Computed values

[hybrid DFT (HSE06)] Ge, substitutional sulfur complexed with substitutional boron, at the measured lattice, charge 0, spin 1/2, about Cs symmetry, nucleus: Ge with 3 Ge at 2.42 to 2.43 Å, with the most spin (remark: the isotropic part lacks core polarization): isotropic ⁷³Ge hyperfine constant = -183 MHz, anisotropic ⁷³Ge hyperfine coupling constant b (A∥ = a + 2b) = -22.1 MHz
[r2SCAN on HSE06 geometries] rutile GeO₂, scandium dopant on a germanium site, charge 0, spin 1/2, about Cs symmetry, nucleus: Ge with 6 O at 1.88 to 1.91 Å, 4.32 Å from the atom with the most spin, mean of 2 alike (remark: the isotropic part lacks core polarization): isotropic ⁷³Ge hyperfine constant = 1.84 MHz, anisotropic ⁷³Ge hyperfine coupling constant b (A∥ = a + 2b) = -0.02 MHz